Simulation summary

Within r2SCAN meta-GGA, Y₅CoHg₄ (P4/mmm, tetragonal) is found to have a density of states within about 0.2 eV of the Fermi level of 0.641 states/eV per atom, a spin polarisation near the Fermi level of 1.86 % and a largest spin moment on one atom of 1.632 μB.
Within PBEsol+DMFT, Cs₂CoSeSF (Cm, monoclinic) (ε_[112̄0] = +2%, uniaxial) is found to have a largest lasting moment of a d shell in the paramagnet of 0.018 μB and a largest instantaneous moment of a d shell of 1.343 μB.
SrPtAl₂ (P2₁/m, monoclinic) was studied in optB88-vdW, where its density of states within about 0.4 eV of the Fermi level equals 0.468 states/eV per atom.
NaClF (I4/mmm, tetragonal) (+1.6% isotropic strain within the (110) plane) was studied in HSE06 hybrid DFT, where its calculated band gap equals 3.6 eV.
Within MACE-MPA-0 (machine-learned potential), CsCl-type cobalt monosilicide (Pm3̄m, cubic) (-4.5% biaxial (001) strain at constant perpendicular cell length) is found to have an energy relative to the unstrained cell of 80.95 meV/atom and a mean in-plane stress, positive in tension of -30.37 GPa.
Within r2SCAN meta-GGA, Sr4Bi3SbO14 (C2/m) is found to have a calculated smallest direct gap of 1.017 eV.
BWO (Aea2, orthorhombic) (-3% isotropic strain within the (001) plane) was studied in GAM, where its hole mass (harmonic mean over directions) equals 3.279 m_e.
Within vdW-DF3-opt1, La₄Ni₄Ge₂AsP (Imm2, orthorhombic) (ε_[010] = +2.4%, uniaxial) is found to have a density of states within about 0.4 eV of the Fermi level of 0.743 states/eV per atom.